## AlB2-type HoB2
r²SCAN results
electric field gradient V_zz at B: 0.33 ×10²¹ V/m²
electric field gradient asymmetry η at the boron nucleus: 0.00
magnitude of the B quadrupole coupling constant: 0.328 MHz
maximum boron nuclear quadrupole resonance (NQR) frequency: 0.164 MHz

## BaNi2Sn2 in C2/m
r²SCAN results
interband contribution to ε_2 at 3 eV: 8.9
interband contribution to ε_2 at 5 eV: 7.3

## LuPt2Be in Cmcm
r²SCAN results
absorption cross section per particle volume (C_abs/V) for a small sphere immersed in water, 400 to 700 nm: 16 μm²/μm³
absorption cross section per particle volume (C_abs/V) for a small sphere immersed in water, 700 to 1350 nm: 5.0 μm²/μm³

## NiGaBO4 in Cmcm
r2SCAN+U results
first-neighbor distance r(B–O): 1.45 Å
first-neighbor distance r(Ga–O): 1.83 Å
first-neighbor distance r(Ni–O): 2.05 Å

## Hf2V2Ru in I4/mmm
r²SCAN results
Hf 5d partial density of states at the Fermi level per eV per Hf atom: 0.33
V 3d partial density of states at the Fermi level per eV per V atom: 0.70
Ru 4d partial density of states at the Fermi level per eV per Ru atom: 0.21

## Ni2GaAs in P2_1/c
r²SCAN results
average Bader volume per Ni atom: 11.9 Å^3
average Bader volume per Ga atom: 13.6 Å^3
average Bader volume per As atom: 16.1 Å^3

## K3FeCl5 in I422
r2SCAN+U+rVV10 shifted to the HSE06 gap results
RI at 589 nm (polarization ⊥ c): 1.67
refractive index at 589 nm for light polarized along c: 1.68

## SrCa3Co in P2_1/m
r²SCAN results
shortest Co–Co distance: 2.28 Å
first-neighbor distance r(Ca–Co): 2.87 Å
first-neighbor distance r(Sr–Ca): 3.95 Å

## YFe4Ga in F-43m
r²SCAN results
absorption cross section per particle volume (C_abs/V) for a small sphere immersed in water, 400 to 700 nm: 16 μm²/μm³
absorption cross section per particle volume (C_abs/V) for a small sphere immersed in water, 700 to 1350 nm: 6.4 μm²/μm³

## SrYPt2P2 in P-3m1
r²SCAN results
Sr 4d partial density of states at the Fermi level per eV per Sr atom: 0.081
Y 4d partial density of states at the Fermi level per eV per Y atom: 0.17
Pt 5d partial density of states at the Fermi level per eV per Pt atom: 0.15
P 3p partial density of states at the Fermi level per eV per P atom: 0.18

## Lu3RuO7 in Amm2
HSE results
computed smallest valence-to-conduction band separation at the same k-point: 2.44 eV

## ZnV2O(PO4)2 in Pnma
r2SCAN+U results
K_0: 82 GPa

## Ba5Pd6Ge6 in Im-3m
r²SCAN results
CIELAB lightness L*: 71
a* value: -2
colour coordinate b*: 2
colour coordinate C* (CIELAB): 3

## SrLaNi2As2 in P-3m1
r²SCAN results
DOS at E_F: 0.30 per eV per atom

## NaCuUTe3 in Cmcm
r2SCAN+rVV10 results
3d orbital population per Cu atom (occupied states): 9.8
barycentre of the filled part of the Cu 3d band referenced to the valence band edge E_v: -2.28 eV
6d orbital population per U atom (occupied states): 2.5
5f orbital population per U atom (occupied states): 3.0
barycentre of the filled part of the U 5f band referenced to the valence band edge E_v: -0.53 eV
5s orbital population per Te atom (occupied states): 1.7

## Hf2Zr in Cmcm
r²SCAN results
CIELAB lightness L*: 82
a* value: -3
colour coordinate b*: 1
colour coordinate C* (CIELAB): 3